First-principles data

* Pa3LiRb3S8 (R-3m): r2SCAN+rVV10 mean atomic volume 29.1 A^3/atom
* YCeTl$_2$S$_4$ (P2/m, No. 10): HSE06 hybrid DFT calculated minimum vertical gap between the valence and conduction bands 2.49 eV
* Sc2Ga2Sn (P4/mbm): r2SCAN meta-GGA Fermi-level density of states 0.35 per eV per atom
* CaB$_2$O$_6$H$_4$ (C2/c, No. 15): r2SCAN meta-GGA per-atom electron population of the occupied H(1s) states 0.4, band center ε_1s − E$_{VBM}$ of occupied H states -5.93 eV, per-atom electron population of the occupied B(2p) states 1.1, band center ε_2p − E$_{VBM}$ of occupied B states -5.20 eV, per-atom electron population of the occupied O(2p) states 5.0, band center ε_2p − E$_{VBM}$ of occupied O states -2.83 eV
* AlPt$_5$Zr (P4/mmm, No. 123): r2SCAN meta-GGA single-crystal elastic constant C11 316 GPa, single-crystal elastic constant C12 172 GPa, single-crystal elastic constant C13 159 GPa, single-crystal elastic constant C33 297 GPa, single-crystal elastic constant C44 101 GPa, single-crystal elastic constant C66 126 GPa
* Ag$_3$Mg$_7$ (C2/m, No. 12): r2SCAN meta-GGA CIELAB lightness L* 92, CIELAB red-green coordinate a* 1, colour coordinate b* -1, C* value in CIELAB color space 2
* AgCaGe$_2$ (Pnma, No. 62): r2SCAN meta-GGA average Bader volume of Ca 14.6 Å^3, average Bader volume of Ag 22.0 Å^3, average Bader volume of Ge 24.4 Å^3
* K3Y2NpTe6 (C2/m): r2SCAN+rVV10 energy separation between the spin-up and spin-down valence band maxima 0.64 eV, conduction band edge splitting ΔE$_c$ between spin channels 0.15 eV
* Ba4GeI4 (C2/m): HSE06 hybrid DFT calculated minimum vertical gap between the valence and conduction bands 0.79 eV, calculated E$_g$^SOC 0.75 eV, calculated direct band gap with SOC 0.79 eV
* RhAgGeS$_4$ (Imma, No. 74): r2SCAN meta-GGA electron band mass 0.55 m₀
* Sc7Sb2Te2 (Imm2): r2SCAN meta-GGA Sc 3d projected DOS at the Fermi level (states/eV per Sc atom) 0.92, Sb 5s projected DOS at the Fermi level (states/eV per Sb atom) 0.011, Sb 5p projected DOS at the Fermi level (states/eV per Sb atom) 0.051, Te 5s projected DOS at the Fermi level (states/eV per Te atom) 0.008, Te 5p projected DOS at the Fermi level (states/eV per Te atom) 0.055
* CoThGeN (P4/nmm, No. 129): r2SCAN meta-GGA Co spin moment magnitude (with SOC) 1.31 μB
* Mn3Ru4Al (Pmmm): r2SCAN meta-GGA bulk modulus B 211 GPa
* Ga$_2$Ni$_3$La$_2$ (Cmcm, No. 63): r2SCAN meta-GGA width of the photon-energy range with hyperbolic dispersion 0.00 eV, mean ε2 over 800–2500 nm (interband only, no Drude term) 42
* Mn2P4O13 (C2221): r2SCAN+U energy above hull (E$_{hull}$) 40 meV atom⁻¹, crystallographic density D$_x$ 3.27 g/cm^3
* Na$_2$NiSe$_2$O$_6$ (P$\bar{3}$, No. 147): r2SCAN+U ΔE to next VB (same spin) 0.05 eV
* CrRu5Ga4 (P4/mmm): r2SCAN meta-GGA Fermi-level density of states 0.67 per eV per atom
* Ca3PtSi3 (C2/m): r2SCAN meta-GGA real permittivity ε′ at 633 nm 9.0, imaginary part of the dielectric function at 633 nm 11
* UBaI$_6$ (Cc, No. 9): r2SCAN+rVV10 electron band mass 9.30 m₀
* Pt$_5$PdMg$_2$ (Pbam, No. 55): r2SCAN meta-GGA interband imaginary permittivity ε″ at 3 eV 11, interband imaginary permittivity ε″ at 5 eV 4.7
* ScHBr$_2$ (P6$_3$/mmc, No. 194): r2SCAN+rVV10 calculated minimum vertical gap between the valence and conduction bands 3.01 eV
* IrNb$_2$S$_6$ (C2/m, No. 12): r2SCAN+rVV10 intensity reflection coefficient at 450 nm 38 %, intensity reflection coefficient at 550 nm 35 %, intensity reflection coefficient at 633 nm 31 %, intensity reflection coefficient at 650 nm 30 %
* Ni$_4$Fe (Immm, No. 71): r2SCAN meta-GGA Fermi-level density of states 0.93 per eV per atom
* VCr$_2$AlO$_6$ (R3, No. 146): r2SCAN+U shifted to the HSE06 gap lowest photon energy with direct absorption coefficient α$_{dir}$ ≥ 1 μm⁻¹ 3.14 eV, calculated excess of the optical onset over the energy gap 0.05 eV, lowest photon energy with direct absorption coefficient α$_{dir}$ ≥ 10 μm⁻¹ 4.12 eV, direct optical absorption coefficient α at λ = 589 nm 0.00 per μm, η$_{max}$ of an ideal 0.5 μm thick solar cell (direct transitions only) 2.0 %